We ran one-shot HSE06 on r2SCAN+rVV10 orbitals and geometries on a vacuum-separated ZrO2 (111) slab containing 6 cation planes and constructed from the non-centrosymmetric orthorhombic structure (space group Pca2_1) (polar axis c, with 1 × (OH⁻ added on the positive face and H⁺ added on the negative face), doped with 2 N for O and 1 O vacancy per 46 Å² cell, dopants in the middle layers) (remark: not checked against measurements; the doped film is only metastable; sensitive to the arrangement of H; the k-mesh can miss a band edge) and found that its ionisation energy (polarization's positive face) is 7.30 eV, its ionisation energy (polarization's negative face) is 6.68 eV, its electron affinity (polarization's positive face) is 2.21 eV, its electron affinity (polarization's negative face) is 1.59 eV and its theoretical band gap (counting any surface states) is 5.09 eV.

When a free-standing (111) film of 6 cation layers cut from polar orthorhombic (Pca21) ZrO2 (polar axis c, 1×2 cell, with 2 × (OH⁻ added on the positive face and H⁺ added on the negative face), doped with 1 Si for Zr per 92 Å² cell, dopants in the middle layers) is calculated with one-shot HSE06 on r2SCAN+rVV10 orbitals and geometries (remark: not checked against measurements; sensitive to the arrangement of H; the k-mesh can miss a band edge), the ionisation energy (polarization's positive face) is 6.92 eV, the ionisation energy (polarization's negative face) is 7.06 eV, the electron affinity (polarization's positive face) is 1.61 eV, the electron affinity (polarization's negative face) is 1.75 eV and the theoretical band gap (counting any surface states) is 5.31 eV.

When an isolated slab with 6 metal-atom layers built from bulk P42/nmc Hf0.5Zr0.5O2 in the (110) orientation (hkl for a, b, c = 3.6, 3.6, 5.2 Å, Hf and Zr on alternating planes, 1 units of 3 O exchanged for 2 N on each face, per 26 Å² cell) is calculated with HSE06 on r2SCAN+rVV10 geometries (remark: this method missed its lab check; it may have no barrier to the lower form; only metastable; the k-mesh can miss a band edge), the ionisation energy (from the bulk band edge, face with the higher vacuum level) is 9.10 eV and the ionisation energy (from the bulk band edge, face with the lower vacuum level) is 7.37 eV.

We ran one-shot HSE06 on r2SCAN+rVV10 orbitals and geometries on a free-standing (110) film of 8 cation layers cut from cubic (fluorite, Fm-3m) CeO2 (with 2 HCl taken up on each face per 42 Å² cell) (remark: not checked against measurements; sensitive to the arrangement of H; the k-mesh can miss a band edge) and found that its ionisation energy (face with the higher vacuum level) is 8.13 eV and its ionisation energy (face with the lower vacuum level) is 7.93 eV.

When an isolated Al2O3(010) slab of 10 cation layers built from the θ phase (C2/m) (indices based on a 11.8 × 2.9 × 5.6 Å unit cell, bare surfaces) is calculated with one-shot HSE06 on r2SCAN+rVV10 orbitals and geometries (remark: this method missed its lab check; the k-mesh can miss a band edge), the ionisation energy (from the bulk band edge, mean of both faces) is 9.34 eV.

We ran r2SCAN+rVV10 on an antipolar Pbca ZrO2 (001) slab in vacuum (6 cation layers) (bare slab, Y-doped in the central layers, 2 Zr replaced and 1 O removed per 53 Å² cell, indexed to a 10.1 × 5.3 × 5.1 Å cell) (remark: not checked against measurements; the doped film is only metastable; the k-mesh can miss a band edge) and found that its ionisation energy (face with the higher vacuum level) is 6.96 eV, its ionisation energy (face with the lower vacuum level) is 6.54 eV, its electron affinity (face with the higher vacuum level) is 3.10 eV, its electron affinity (face with the lower vacuum level) is 2.68 eV and its theoretical band gap (counting any surface states) is 3.86 eV.